First-principles data

Q: What does HSE06 on r²SCAN geometries give for an O atom (neighbours Zn at 2.04 Å (which has 3 O), Zn at 2.08 Å (4 O), In at 2.19 Å (6 O), In at 2.22 Å (6 O); 2.57 Å from the defect) at an O vacancy holding one H (charge -1; as H on metal; the missing O was bonded to 2 In and 2 Zn; nearest metals Zn at 1.8 Å, Zn at 1.9 Å, In at 2.1 Å, In at 2.5 Å and Zn at 3.6 Å) in amorphous indium gallium zinc oxide with an atomic ratio of In:Ga:Zn = 4:2:3 (remark: such values missed their lab check; a learned potential made the glass; it may ionize in a larger cell; metals trap two of the electrons, and in HSE06 such forms are almost never as stable as charge +1; the sign means little, as η is near 1)?
A: The ¹⁷O quadrupole coupling constant (C_Q) is 2.04 MHz and the electric-field-gradient (EFG) asymmetry η is 0.91.

Task: estimate the r²SCAN on r²SCAN+rVV10 geometries result for a free-standing (111) film of 5 cation layers cut from monoclinic (P21/c) Hf0.5Zr0.5O2 (Hf and Zr in alternate planes, with 4 × (O replaced by NH) on each face per 49 Å² cell) (remark: not checked against measurements).
Answer: surface energy (mean of both faces, relative to the crystal and free NH3 and H2O at 0 K) 2.88 J/m², relative energy ΔE with the bulk m-phase (P21/c) and isolated NH3 and H2O at 0 K as reference states 880.4 meV per cation and ΔE per O → NH substitution vs. the bare slab (NH3 in, H2O out, negative if favorable) 1.123 eV

Q: What does RPBE ΔSCF on r²SCAN+rVV10 geometries give for a Si atom (in H7NSi3; bonded to 2 H and N, and to Co of the surface; one of 2 alike) of reacted trisilylamine (split into H7NSi3 (on Co and Si), H (on Co) and H (on Co and Si)) on pristine CoSi2(111) terminated by a complete Si–Co–Si triple layer (coverage 0.91 per nm²) (remark: not checked against measurements; other products may be lower)?
A: The ΔEB(Si 2p3/2) relative to Si bound to 3 H and N in gaseous SiH3(NSi2H6), after adding the work function Φ of the adsorbate-free surface is -1.66 eV.

Q: What does harmonic transition-state theory on RPBE//rev-vdW-DF2 give for the reaction Al(CH3CH(CH2)CH3)3* → Al(CH3CH(CH2)CH3)2* + CH3CH(CH2)CH3* on Al-terminated θ-CuAl2(001) precovered with 1.6 acac per nm² (1.83 nm² cell, acac: acetylacetonate) (remark: only an estimate, as no saddle converged; may be too fast, as any rise to the separated fragments isn't counted; the reactant is unbound in this method, so this means little)?
A: The log10 kf(200 °C) in s⁻¹ is 12.0, the log10 kf(300 °C) in s⁻¹ is 12.1 and the log10 kf(400 °C) in s⁻¹ is 12.2.

Q: What does r²SCAN+rVV10 give for an inhibitor layer of hexanethiol (bound by HexSH → C6H13* + S* + ½ H2) on bare (110) face of molybdenum (1.54 nm² cell, 0.7 molecules per nm²) (remark: the first product reacted further; this form may be reached only by further steps)?
A: The covered area fraction (van der Waals spheres) is 0.32, the maximum pinhole diameter is 8.1 angstrom and the mean z_top of the molecules above the surface is 5.0 angstrom.

Q: What does r²SCAN+rVV10 give for wurtzite AlN with Ca on 4.17% of the cation sites and Sn on 4.17% of the cation sites (stress-free, one quasi-random Al44Ca2Sn2N48 cell)?
A: The mean Bader net atomic charge on aluminum is 2.50 e, the mean Bader net atomic charge on calcium is 1.42 e, the mean Bader net atomic charge on tin is 2.04 e and the mean Bader net atomic charge on nitrogen is -2.43 e.

Q: What does r²SCAN-D4//ωB97X-D3(BJ) give for the gas-phase dissociative ionization e⁻ + ZnHPh → ZnH + Ph⁺ + 2 e⁻ (remark: not checked against measurements)?
A: The 0 K thermochemical threshold energy is 11.50 eV.

Task: estimate the ωB97M-V//r²SCAN+rVV10 result for the reaction [C4H11O2Si]* + Mo(CO)6 → [C4H11O2Si]Mo(CO)5* + CO at a full inhibitor layer of butyltrihydroxysilane (bound by Si(nBu)(OH)3 + H* → SiC4H11O2* + H2O; 2.8 per nm²) on amorphous SiO2 film surface with an areal OH density of 4.1/nm² (1.45 nm² cell) (remark: not checked against measurements; one patch of a glass that a learned potential made; the slab has a lower form).
Answer: reaction energy to the adsorbed products, relative to the separated reactants 0.15 eV

Q: What does DFT-LDA give for a 3-layer stack of WSi2N4 in AbBcBbA BaAcAaB AbBcBbA stacking (sites lettered from the bottom, anions in capitals) (remark: not checked against measurements)?
A: The a (constrained to the monolayer lattice constant aML) is 2.885 angstrom, the potential step ΔV (upper minus lower vacuum) is 0.0 mV and the P_2D (out of plane, positive upward) is 0.000 pC/m.

Task: estimate the r²SCAN+rVV10 on r²SCAN geometries result for a single interstitial Cu atom in a-AlN (mean over cells' lowest sites) (remark: not checked against measurements; a learned potential made the glass; a charge between them is left out, as it didn't stay on the guest).
Answer: transition level (-/+) above Ev 1.96 eV

Q: What does r²SCAN+rVV10 give for Y dopant on the Al sublattice at the (21-30)-plane 180° domain wall in wurtzite AlN (an IDB* with a kink every 2½ cells, whose step moves those kinks, at -2% biaxial strain across the polar axis, charge 0, one defect per 81 Å² of wall) (remark: not checked against measurements; a deeper place may be missing)?
A: The domain-wall binding energy of the defect (positive = bound) is 0.078 eV.

Task: estimate the transition-state theory on r²SCAN+rVV10 result for the reaction O-H* + MoCp2H2 → O-MoH2(C5H5)* + CpH (MoCp2H2 = bis(cyclopentadienyl)dihydridomolybdenum) on amorphous Al2O3 film surface with an areal OH density of 7.2/nm² (1.11 nm² cell, gas at 10 Pa) (remark: not checked against measurements; one patch of a glass that a learned potential made; the slab has a lower form).
Answer: Arrhenius activation energy of the gaseous product's desorption step, 250 °C 0.57 eV, log10 of the pre-exponential factor for product desorption in s⁻¹ at 250 °C 17.8 and log10(k_des/s⁻¹) of the gaseous product at 250 °C 12.3